Computed values

| crystal | symmetry | functional | result |
|---|---|---|---|
| Fe2As | P-62m, #189 | PBE | net magnetic moment μ 1.0 μ_B/atom |
| Ge2ScBiSb2Te8 | R3m, #160 | rev-vdW-DF2 | atomic volume 31 A^3/atom |